wolframite-type magnesium molybdate, silicon substituting for oxygen (next to 1 Mg and 2 Mo), on 1 of 16 sublattice sites / DFT-r2SCAN (remark: doubtful: two programs disagree under PBEsol) / energy of substitution: 4.15 eV
WMo2Al8 (space group C2/m), mercury substituting for aluminum (next to 8 Al, 3 Mo and 1 W), on 1 of 24 sublattice sites / DFT-r2SCAN / energy of substitution: 2.05 eV
MgAl2Se4 (space group I-42m), antimony substituting for selenium, on 1 of 20 sublattice sites / r2SCAN+D4 (remark: doubtful: it includes the strain energy of another functional's geometry) / energy of substitution: 2.59 eV
Sr3Ca5 (space group Cmmm), lanthanum substituting for calcium (site 2 of 3), on 1 of 20 sublattice sites / DFT-PBEsol / energy of substitution: 0.56 eV
Bi4As2Se3 (space group P-3m1), tin substituting for arsenic, on 1 of 8 sublattice sites / vdW-DF3-opt2 / energy of substitution: 0.96 eV
cadmium indate (CdIn2O4) (space group I41/amd), titanium substituting for cadmium, on 1 of 4 sublattice sites / GAM / energy of substitution: -1.99 eV
NbPtSi (space group Pnma), hafnium substituting for niobium, on 1 of 8 sublattice sites / DFT-r2SCAN / energy of substitution: -0.93 eV
aluminum nitride (AlN) (space group Fm-3m), boron substituting for aluminum, on 1 of 16 sublattice sites / BEEF-vdW (remark: doubtful: it includes the strain energy of another functional's geometry) / energy of substitution: 3.18 eV
Zr3AlN (space group Cmcm), titanium substituting for zirconium (14-fold site), on 1 of 18 sublattice sites / DFT-PBEsol / energy of substitution: 0.37 eV
Ta3Nb2C2N3 (space group P3m1), zirconium substituting for tantalum (site 1 of 3), on 1 of 12 sublattice sites / SOGGA11 / energy of substitution: 0.35 eV
Heusler Co2MnGa, magnesium substituting for cobalt, on 1 of 16 sublattice sites / DFT-PBEsol / energy of substitution: 1.42 eV
Y3O (space group R-3c), chlorine substituting for oxygen, on 1 of 8 sublattice sites / SevenNet-0 (machine-learned potential) / energy of substitution: 3.66 eV
HfZrTa2Se8 (space group Cm), I substituting for Se (site 6 of 8), 1 in 16 / mBEEF (remark: doubtful: it includes the strain energy of another functional's geometry) / energy of substitution: 0.29 eV
thortveitite (scandium disilicate), vanadium substituting for silicon, on 1 of 8 sublattice sites / DFT-r2SCAN / energy of substitution: 1.78 eV
Pt7Sn (space group Fm-3m), nickel substituting for platinum (next to 12 Pt), on 1 of 28 sublattice sites / PET-OMat-S (machine-learned potential) / energy of substitution: -0.04 eV
Ta3Si5C8 (space group Pm), indium substituting for silicon (site 3 of 5), on 1 of 10 sublattice sites / DFT-PBEsol / energy of substitution: 1.49 eV
Ag2CuAl2 (space group R3m), nickel substituting for copper, on 1 of 7 sublattice sites / DFT-r2SCAN / energy of substitution: -0.16 eV
SrMg2CrN4 (space group Pmn21), S substituting for N (site 1 of 3), 1 in 16 / DFT-HSE06 / energy of substitution: -1.11 eV
Ca3IrIn3Ge2 (space group P31m), As substituting for Ge, 1 in 6 / DFT-r2SCAN / energy of substitution: -1.23 eV
cubic scandium mononitride, rhenium substituting for scandium, on 1 of 16 sublattice sites / PET-OMat-S+D3(BJ) (machine-learned potential) / energy of substitution: 4.33 eV
Zn6SeTe5 (space group Pmm2), Al substituting for Zn (site 1 of 4), 1 in 12 / r2SCAN+SOC (remark: doubtful: it includes the strain energy of another functional's geometry) / energy of substitution: 1.31 eV
Mg7In2Ga2 (space group C2/m), thallium substituting for indium, on 1 of 6 sublattice sites / DFT-PBEsol / energy of substitution: 0.08 eV
Ge3SeTe2 (space group P3m1), sulfur substituting for selenium, on 1 of 4 sublattice sites / DFT-HSE06 (remark: doubtful: it includes the strain energy of another functional's geometry) / energy of substitution: 0.20 eV
La6SiGe2Se3 (space group P-1), Sn substituting for Ge, 1 in 6 / GAM (remark: doubtful: it includes the strain energy of another functional's geometry) / energy of substitution: 0.48 eV
BaSrMgIn (space group F-43m), Ag substituting for Mg, 1 in 8 / PET-OMat-S (machine-learned potential) / energy of substitution: -0.31 eV
kesterite Cu2ZnGeTe4, tin substituting for zinc, on 1 of 4 sublattice sites / r2SCAN+rVV10 (remark: doubtful) / energy of substitution: 1.77 eV
Heusler FeCo2Ga, niobium substituting for gallium, on 1 of 8 sublattice sites / MACE-MPA-0 (machine-learned potential) / energy of substitution: 1.25 eV
monoclinic digallium triselenide, indium substituting for gallium (site 2 of 2), on 1 of 12 sublattice sites / vdW-DF3-opt1 (remark: doubtful: it includes the strain energy of another functional's geometry) / energy of substitution: 0.23 eV
hexagonal lithium cadmium borate, indium substituting for cadmium, on 1 of 6 sublattice sites / DFT-PBEsol / energy of substitution: 0.62 eV
Zr3AlC2 MAX phase (space group P63/mmc), mercury substituting for aluminum, on 1 of 6 sublattice sites / GAM / energy of substitution: 0.85 eV
In3Al2PSb4 (space group Cm), silicon substituting for indium (site 2 of 3), on 1 of 9 sublattice sites / DFT-PBEsol (remark: doubtful) / energy of substitution: 0.86 eV
tellurium trioxide (TeO3) (space group P6322), tantalum substituting for tellurium, on 1 of 12 sublattice sites / mBEEF (remark: doubtful: it includes the strain energy of another functional's geometry) / energy of substitution: -5.48 eV